Calculated properties

Within r2SCAN, the (100) surface of AcPd2In in Pnma is found to have a surface energy per unit area of 1.0 J m-2. Within r2SCAN+rVV10, the (210) surface of LiCu in Pm-3m is found to have a surface energy per unit area of 1.0 J m-2. Within r2SCAN+rVV10, BiSCl (101) in P21/m, No. 11 is found to have a surface energy per unit area of 0.3 J m-2. Within r2SCAN, Tc3As7 (211) in Im-3m, No. 229 is found to have a surface energy per unit area of 0.8 J m-2. Within r2SCAN+rVV10, CsCl-type PdSc (110) is found to have a surface energy per unit area of 1.5 J m-2. Within r2SCAN, AgPtBa2 (001) in P21/m, No. 11 is found to have a surface energy per unit area of 0.4 J m-2. Mg2PbI6 (11-20) in P-3m1, No. 164 was studied in r2SCAN+rVV10 (remark: perhaps lowered by a distortion), where its surface energy per unit area equals 0.1 J m-2. Within r2SCAN, the (100) surface of TaSbO5 in P-1 is found to have a surface energy per unit area of 1.1 J m-2. Within r2SCAN, Be2MgO3 (110) in Cmc21, No. 36 is found to have a surface energy per unit area of 1.4 J m-2. Within r2SCAN+rVV10, the (010) surface of BaSiN2 in Cmce is found to have a surface energy per unit area of 0.7 J m-2. Bi2Mg2Ba (11-20) in P-3m1, No. 164 was studied in r2SCAN+rVV10, where its surface energy per unit area equals 0.6 J m-2. PbO2H2 (11-20) in P-3m1, No. 164 was studied in r2SCAN+rVV10 (remark: perhaps lowered by a distortion), where its surface energy per unit area equals 0.1 J m-2. BeAcSi (112) in I41md, No. 109 was studied in r2SCAN, where its surface energy per unit area equals 1.0 J m-2. Within r2SCAN, Nb2LiSe4 (100) in Pnnm, No. 58 (another cut) is found to have a surface energy per unit area of 0.4 J m-2. Pt5PdHf2 (21-30) in P-62m, No. 189 was studied in r2SCAN, where its surface energy per unit area equals 2.1 J m-2. Within r2SCAN, Pt2CsSi2 (001) in I4/mmm, No. 139 is found to have a surface energy per unit area of 0.3 J m-2. Within PBE, ThSi2-type BaGe2 (112) is found to have a surface energy per unit area of 0.4 J m-2. The (001) surface of LuTeBr in P21/m was studied in r2SCAN+D4, where its surface energy per unit area equals 0.1 J m-2. Within r2SCAN, RuLaSi (001) in P4/nmm, No. 129 is found to have a surface energy per unit area of 0.4 J m-2. Within r2SCAN+D4, BOF (010) in Pca21, No. 29 is found to have a surface energy per unit area of 0.1 J m-2. Within r2SCAN, Pb2Mg2Ba (001) in I4/mmm, No. 139 is found to have a surface energy per unit area of 0.6 J m-2. Within PBE, the (11-21) surface of ThIr3B2 in P6/mmm is found to have a surface energy per unit area of 1.8 J m-2. Within r2SCAN, BeCuLaAs2 (01-11) in P3m1, No. 156 is found to have a surface energy per unit area of 0.5 J m-2. Ge9As (0001) in P3m1, No. 156 was studied in r2SCAN+rVV10, where its surface energy per unit area equals 0.5 J m-2.